Simulation summary

When the (311) surface of BaSe2S in Cmm2, no. 35 is calculated with r2SCAN+rVV10, the surface energy σ is 0.57 J/m^2. When the (310) surface of Cs2Au2Sn in I4_1/amd, no. 141 is calculated with DFT-r2SCAN (remark: perhaps lowered by a distortion), the surface energy σ is 0.22 J/m^2. When the (110) surface of Cr3Mn2 in I4/mmm is calculated with r2SCAN+rVV10, the surface energy σ is 2.18 J/m^2. When the (11-23) surface of Sm2Cr2Co15 in R-3m, no. 166 is calculated with DFT-r2SCAN, the surface energy σ is 1.85 J/m^2. When the (100) surface of NaZnIn3Bi4 in P-43m, no. 215 is calculated with r2SCAN+rVV10, the surface energy σ is 0.50 J/m^2. When the (10-10) surface of RbBC8 in P-62m, no. 189 is calculated with r2SCAN+rVV10, the surface energy σ is 2.71 J/m^2. We ran DFT-r2SCAN on the (116) surface of CrRu4Ga2Al in I4/mmm, no. 139 and found that its surface energy σ is 2.33 J/m^2. We ran DFT-r2SCAN on the (001) surface of LiLa2Rh4As3 in P-4m2, no. 115 and found that its surface energy σ is 1.15 J/m^2. When the (10-1) surface of Zr4NiSi4 in C2/m (no spin) is calculated with DFT-r2SCAN, the surface energy σ is 2.09 J/m^2. We ran DFT-r2SCAN on the (20-1) surface of Ti2Mn3Al in C2/m, no. 12 and found that its surface energy σ is 2.03 J/m^2. When the (11-21) surface of ZnGaAsPo in P6_3mc, no. 186 is calculated with DFT-r2SCAN, the surface energy σ is 0.44 J/m^2. When the (101) surface of K5Ag8ScF32 in P422 is calculated with DFT-r2SCAN (remark: perhaps lowered by a distortion), the surface energy σ is 0.31 J/m^2.